Formula  Symmetry  System  Theory  Remark  Result
orthorhombic LaRh intermetallic  #63  r2SCAN structure, axes a < c < b  PBEsol  -  ballistic conductance per unit area across the (111) plane 0.301 ×10¹⁵ S/m²
gas-phase dissociation SiMeF2⁻ → SiF2⁻ + CH3  -  -  ωB97M-V//ωB97X-D3(BJ)  not checked against measurements  dissociation energy D_0 3.15 eV
polar o-phase (Pca21) HfO2 (100) film with 3 layers of metal ions and vacuum on both sides  -  polar axis c, bare  PBEsol on r2SCAN+rVV10 geometries  not checked against measurements; it may have no barrier to the lower form; only metastable  specific surface energy (mean of both faces) 2.33 J/m2; relative energy ΔE referenced to monoclinic P21/c bulk 1284.4 meV per cation; absolute vacuum-level difference between the two surfaces 0.00 eV
cubic GaSb (gallium antimonide)  #216  substitutional Bi on the Sb sublattice at an anti-phase boundary on (110), charge 0, relative to its site in the bulk  HSE06 on r2SCAN geometries (VASP)  not checked against measurements  relative energy of the site adjacent to 3 Ga and 1 Sb atoms at a distance of 1.2 Å from the middle of the fault -0.068 eV; E_seg (3.2 Å from the fault midplane, coordinated by 4 Ga) -0.003 eV
coherent epitaxial Co layer on clean TiN(100)  -  1 monolayer  r2SCAN+rVV10  -  work function 4.62 eV; shortest interfacial bond length to substrate N 1.97 angstrom; Bader charge per atom in the first layer 0.00 e; unsigned Hirshfeld spin moment per atom in the outermost layer 2.02 Bohr magnetons; surface-layer d-band centre with respect to the Fermi level -1.33 eV
the reaction HCOOH* → CHOH* + O* on Ir(111) precovered with 11.6 F per nm²  -  1.03 nm² cell  optB88-vdW//rev-vdW-DF2  the same calculation in rev-vdW-DF2 missed its lab check on clean surfaces' barriers; any barrier to entering the layer is left out  saddle-point energy with respect to the gaseous reactant 0.05 eV
the gas-phase dissociative ionization e⁻ + C3F3 → CF2C + CF⁺ + 2 e⁻  -  parent molecule: trifluoropropargyl radical  B2GP-PLYP-D3(BJ)//ωB97X-D3(BJ)  not checked against measurements  thermochemical threshold at 0 K 14.57 eV
clean TiN(100) surface  -  reaction phenol → OPh* + H* (by O-H scission, with the H going to the surface's N), 1.16 nm² cell, gas at 10 Pa  transition-state theory on rev-vdW-DF2//r2SCAN+rVV10  this method missed its lab check on sticking probabilities  Ea(from adsorbed state, 250 °C) in the Arrhenius rate law 0.04 eV; log k (base 10, k in s⁻¹) for the surface reaction from the adsorbed state at 250 °C 12.2; lg(k_rev/s⁻¹), T = 250 °C 10.4; log10(r_fwd / s⁻¹) per site at 250 °C, reverse reaction neglected 4.4
SiH4* on rutile TiO2(110) chlorinated with 2.6 on-top and 2.6 bridging Cl per nm²  -  coverage 0.87 per nm², intact  ωB97M-V//r2SCAN+rVV10  not checked against measurements; depends on the slab's thickness; at best metastable, as a reacted form is lower in r2SCAN+rVV10  binding energy to the surface (negative if bound) -0.63 eV
unsupported ultrathin film of rutile-phase SnO2 (P42/mnm) consisting of 11 cation planes parallel to (001)  -  bare  r2SCAN+rVV10  not checked against measurements  average bond length in cation layer 1 from the surface (averaged over both surfaces) 1.976 angstrom; average bond length in cation layer 2 from the surface (averaged over both surfaces) 2.087 angstrom; average bond length in cation layer 3 from the surface (averaged over both surfaces) 2.058 angstrom; average bond length in cation layer 4 from the surface (averaged over both surfaces) 2.067 angstrom; average bond length in cation layer 5 from the surface (averaged over both surfaces) 2.058 angstrom; average bond length in cation layer 6 from the surface (averaged over both surfaces) 2.065 angstrom
the aqueous cleavage of the Si-O bond of SiF2-O in the ring SiF2O(SiH2O)3 (a cluster model of SiO2) by F⁻  -  3 further explicit waters, etchant at 1 mol/L, associative path  ωB97M-V/C-PCM//B3LYP-D4  this method missed its lab check; the change with temperature is unreliable  log10 of the Eyring rate constant per bond (s⁻¹) at 80 °C and 1 M etchant 4.4
amorphous Al2O3 with 7.2 OH per 100 Å² of surface  -  reaction MoCl5 → MoCl4* + Cl* at a full inhibitor layer of ethanethiol (bound by EtSH + OH* → C2H5S* + H2O; 4.5 per nm²), 1.11 nm² cell, gas at 10 Pa  transition-state theory on HSE06-D3(BJ)//r2SCAN+rVV10  not checked against measurements; a surface atom is drawn up, over an unknown barrier; from a constrained structure, not a true saddle; one patch of a glass that a learned potential made; the product can fall back, so it assumes a further step that takes 1 s; the slab has a lower form; with estimated vibrations  log10(net TOF / s⁻¹) at 250 °C, without competing reactions -11.4; log10(net TOF / s⁻¹) at 400 °C, without competing reactions -10.3; log10(net TOF / s⁻¹) at 550 °C, without competing reactions -10.9
elementary step RuCl2(CO)3* + * → RuCl2(CO)2* + CO* on Al-terminated RuAl(100)  -  -  r2SCAN+rVV10//rev-vdW-DF2  the same calculation in rev-vdW-DF2 missed its lab check; it probably has a faster way to split  activation energy from the adsorbed reactant 0.67 eV; saddle-point energy with respect to the gaseous reactant -3.91 eV
a-In–Ga–Zn–O with cation ratio In:Ga:Zn = 2:2:1  -  Ga atom (bonded to 4 O; 3.73 Å from the defect) at interstitial H (charge -1; as a hydroxyl; nearest metals Ga at 2.3 Å, In at 2.5 Å, In at 2.7 Å, In at 2.9 Å and Zn at 3.2 Å)  LAK on r2SCAN geometries  such values missed their lab check; a learned potential made the glass; metals trap two of the electrons, and in HSE06 such forms are almost never as stable as charge +1; the sign means little, as η is near 1  ⁷¹Ga NMR quadrupolar coupling parameter C_Q 22.8 MHz
rutile TiO2 with 1 Ti replaced by Sc and 1 interstitial lithium in a supercell of 8 formula units  -  lowest arrangement found, stress-free, space group P1, the ideal rutile cell's axes a ≤ b, single domain at 0 K and fixed strain  PBEsol  the same calculation in r2SCAN+rVV10 missed its lab check; functionals disagree on whether it's polar; the cell is polar, so this may be a frozen ferroelectric's response; undoped rutile TiO2 comes out much too soft  smallest principal component of the static permittivity tensor 53.9; middle eigenvalue of the static dielectric tensor 127; largest eigenvalue of the static dielectric tensor 168
anation of aqueous [Mn(H2O)6]²⁺ by Cl⁻ yielding [MnCl(H2O)5]⁺ + H2O  -  -  r2SCAN-D4/SMD//B3LYP-D4 with no outer waters  the same calculation in ωB97M-V/SMD missed its lab check; the method's mean absolute error on like measurements is 8.8 log units  decadic logarithm of the complexation constant at 25 °C 9.1
gas-phase dissociative ionization e⁻ + Ga(tBu) → Ga⁺ + tBu + 2 e⁻  -  -  ωB97M-V//ωB97X-D3(BJ)  not checked against measurements  thermochemical threshold at 0 K 8.04 eV
gas-phase dissociative ionization e⁻ + GaH2(OEt) → GaH2⁺ + OEt + 2 e⁻  -  -  r2SCAN-D4//ωB97X-D3(BJ)  not checked against measurements; a structure keeps a stray imaginary mode  thermochemical threshold at 0 K 10.94 eV
gas-phase dissociative ionization e⁻ + Ga(SiMe3)Cl2 → Ga(SiMe3)Cl + Cl⁺ + 2 e⁻  -  -  B2GP-PLYP-D3(BJ)//ωB97X-D3(BJ)  not checked against measurements  thermochemical threshold at 0 K 17.19 eV
gas-phase electron–MoClI collision process yielding the MoI⁺ fragment ion, a neutral Cl atom and 2 free electrons  -  -  B2GP-PLYP-D3(BJ)//ωB97X-D3(BJ)  not checked against measurements  thermochemical threshold at 0 K 11.61 eV
layer of (001)-oriented m-HfO2 with an amorphous SiO2 underlayer  -  Si atom (bonded to 1 H at 1.44 Å and 3 O at 1.60 to 1.65 Å; bonded to the added H; 3.1 Å into the amorphous SiO2 from the interface) at interstitial H (charge -1; 2.3 Å into the amorphous SiO2 from the interface) in a stack  PBEsol ΔSCF on HSE06 geometries  atoms' shifts narrowly missed their lab check; one small model of the interface; includes a wider rearrangement of the stack; atoms move off their sites; the frozen core made Si's shifts 12% too large in test molecules  Si 2p binding energy shift with respect to the same atom without the defect -1.12 eV; initial-state contribution to the Si 2p core-level shift relative to the same atom without the defect -1.06 eV; final-state contribution to the Si 2p core-level shift relative to the same atom without the defect -0.06 eV
reaction NH3* + I* → NH2* + HI* on the Ni/Si-terminated NiSi(111) surface  -  -  harmonic transition-state theory on r2SCAN+rVV10//rev-vdW-DF2  the same calculation in rev-vdW-DF2 missed its lab check on barriers  base-10 logarithm of the per-site forward rate constant in s⁻¹ at 200 °C and unit coverages -2.2; base-10 logarithm of the per-site forward rate constant in s⁻¹ at 300 °C and unit coverages 0.7; base-10 logarithm of the per-site forward rate constant in s⁻¹ at 400 °C and unit coverages 2.7; log10 of the reverse reaction rate per site in s⁻¹ at unit coverages and 300 °C 12.0
hydrolytic cleavage of the silicon–nitrogen bond of the SiCN model compound Si(NH2)3-NHSi(CH3)3 facilitated by aqueous H3PO4  -  3 further explicit waters, etchant at 1 mol/L, associative path  ωB97M-V/SMD//B3LYP-D4  this method missed its lab check  electronic energy of the seventh transition state relative to the separated reactants (Si-N breaks) -145.4 kJ/mol; Eel(product complex) − Eel(separated reactants) -208.0 kJ mol⁻¹
step HI* + Cl* → HCl* + I* on the (0001) facet of Co  -  -  harmonic transition-state theory on r2SCAN+rVV10//rev-vdW-DF2  the same calculation in rev-vdW-DF2 missed its lab check on barriers  base-10 logarithm of the per-site forward rate constant in s⁻¹ at 200 °C and unit coverages 11.7; base-10 logarithm of the per-site forward rate constant in s⁻¹ at 300 °C and unit coverages 11.8; base-10 logarithm of the per-site forward rate constant in s⁻¹ at 400 °C and unit coverages 11.9; log10 of the reverse reaction rate per site in s⁻¹ at unit coverages and 300 °C 9.1